Computed values

formula & space group & theory & result \\
\hline
SrMgAgAl$_{2}$ & Imm2 & r2SCAN meta-GGA & strontium 4d density of states at the Fermi energy per eV per strontium atom 0.62; silver 4d density of states at the Fermi energy per eV per silver atom 0.047; aluminum 3p density of states at the Fermi energy per eV per aluminum atom 0.52 \\
Ba$_{3}$CuGa$_{2}$ & C2/c & r2SCAN meta-GGA & barium 5d density of states at the Fermi energy per eV per barium atom 0.89; copper 3d density of states at the Fermi energy per eV per copper atom 0.10; gallium 4s density of states at the Fermi energy per eV per gallium atom 0.018; gallium 4p density of states at the Fermi energy per eV per gallium atom 0.49 \\